With PBEsol, we obtain for TaNbFe4Pt2 [P4/mmm] (1 + 1 superlattice) a net magnetic moment μ of 0.68 μ_B/atom. Calculations on orthorhombic WCo5 [Cmmm] with PBEsol (remark: doubtful) yield a net magnetic moment μ of 0.62 μ_B/atom. Calculations on rhombohedral CsTbS2 [R-3m] with PBEsol+D3 yield a net magnetic moment μ of 1.50 μ_B/atom. Calculations on tetragonal CoFeAl4 [P4/mmm] with HSE06 yield a net magnetic moment μ of 0.17 μ_B/atom. Calculations on a sheet of Mn2SSe2 (two layers, turned 180°, Se over Se) with HSE06 yield a net magnetic moment μ of 1.60 μ_B/atom. With mTASK, we obtain for a sheet of MnSeTe (two layers, parallel, Se over Mn) a net magnetic moment μ of 1.04 μ_B/atom. Calculations on orthorhombic Rh2Cu3Ni3 [Pmmm] (1 + 1 superlattice) with r2SCAN (remark: doubtful) yield a net magnetic moment μ of 0.37 μ_B/atom. With r2SCAN, we obtain for NaCuMnTeSe [P3m1] (1 + 1 superlattice) a net magnetic moment μ of 1.00 μ_B/atom. Calculations on orthorhombic YCo2Ge [Cmcm] with r2SCAN yield a net magnetic moment μ of 0.24 μ_B/atom. With PBEsol+U, we obtain for tetragonal Nd2InTl [P4/mmm] a net magnetic moment μ of 2.10 μ_B/atom. Calculations on MnFeCo2Si2 [P21/c] (2 + 2 superlattice) with PBEsol yield a net magnetic moment μ of 0.93 μ_B/atom. Calculations on Na2TiAlTe4 [P-3m1] (2 + 2 superlattice) with vdW-DF2 yield a net magnetic moment μ of 0.12 μ_B/atom. Calculations on tetragonal CoRuNiAl [P4/mmm] (2 + 2 superlattice) with r2SCAN yield a net magnetic moment μ of 0.51 μ_B/atom. Calculations on trigonal Ce2AgAuGe2 [P3m1] (1 + 1 superlattice) with MVS (remark: doubtful: the cells may be in different spin or electronic states, so their differences needn't come from the stated change) yield a net magnetic moment μ of 0.34 μ_B/atom. With HSE06, we obtain for LuScMn2Ru2Si4 [C222] a net magnetic moment μ of 0.58 μ_B/atom. With r2SCAN, we obtain for monoclinic CsGdSeS [P2/m] (1 + 1 superlattice) a net magnetic moment μ of 1.75 μ_B/atom.